Simulation summary

HfMoNb (space group #107) | r2SCAN | ρ: 11.11 g cm⁻³ | mean nearest-neighbour distance: 2.780 angstrom | lattice parameter a: 3.290 angstrom | lattice parameter c: 10.14 angstrom | minimum distance from Mo to any other atom: 2.723 angstrom
CaNb2In4 (space group #139) | r2SCAN | ρ: 7.294 g cm⁻³ | mean nearest-neighbour distance: 2.982 angstrom | lattice parameter a: 7.355 angstrom | lattice parameter c: 5.767 angstrom | average distance from the Nb site to its 10 nearest neighbors: 2.985 angstrom
CoV (space group Pm-3m), -0.5% uniaxial strain along [110] | PBEsol | ρ: 7.837 g cm⁻³ | mean nearest-neighbour distance: 2.469 angstrom | d_min(V–first shell): 2.469 angstrom | maximum distance from V to its first-shell neighbors: 2.477 angstrom | mean ε_trans: 0.184 %
SrLa3Mg4 (space group #65) | r2SCAN | ρ: 3.814 g cm⁻³ | mean nearest-neighbour distance: 3.451 angstrom
HfZr2PdNi3P4 (space group #6) | r2SCAN | ρ: 7.659 g cm⁻³ | mean nearest-neighbour distance: 2.387 angstrom | lattice parameter a: 6.374 angstrom | unit cell dimension b: 3.725 angstrom | lattice parameter c: 7.012 angstrom | lattice parameter β (conventional cell): 92.24 degrees
MnPdN2 (space group #122) | r2SCAN | ρ: 7.086 g cm⁻³ | mean nearest-neighbour distance: 1.861 angstrom | lattice parameter a: 4.578 angstrom | lattice parameter c: 8.468 angstrom | average distance from the Pd site to its 4 nearest neighbors: 2.126 angstrom
Fe2Co5Ni3 (space group #12) | PBEsol | ρ: 9.173 g cm⁻³ | mean nearest-neighbour distance: 2.433 angstrom | lattice parameter a: 7.747 angstrom | unit cell dimension b: 3.501 angstrom | lattice parameter c: 7.774 angstrom | lattice parameter β (conventional cell): 90.63 degrees
NbTa8 (space group I4/mmm) | r2SCAN | ρ: 15.70 g cm⁻³ | mean nearest-neighbour distance: 2.859 angstrom | lattice parameter a: 9.925 angstrom | lattice parameter c: 3.308 angstrom | average distance from the Ta site to its 8 nearest neighbors: 2.866 angstrom
Sc6IrCo (space group #139) | PBEsol | ρ: 5.413 g cm⁻³ | mean nearest-neighbour distance: 2.830 angstrom | lattice parameter a: 4.475 angstrom | lattice parameter c: 15.96 angstrom | average distance from the Sc site to its first coordination shell: 3.180 angstrom
Pb2MgNSb (space group #123) | r2SCAN | ρ: 8.259 g cm⁻³ | mean nearest-neighbour distance: 2.549 angstrom | lattice parameter a: 5.337 angstrom | lattice parameter c: 4.056 angstrom | average distance from the Mg site to its 2 nearest neighbors: 2.028 angstrom
SrRh2S6 (space group P-31m) | PBEsol | ρ: 4.644 g cm⁻³ | mean nearest-neighbour distance: 2.375 angstrom | lattice parameter a: 6.623 angstrom | lattice parameter c: 4.574 angstrom | average distance from the S site to its 2 nearest neighbors: 2.336 angstrom
NbMoSiC3 (space group #156) | r2SCAN | ρ: 5.593 g cm⁻³ | mean nearest-neighbour distance: 1.976 angstrom | lattice parameter a: 3.319 angstrom | lattice parameter c: 15.74 angstrom | average distance from the Nb site to its 4 nearest neighbors: 2.083 angstrom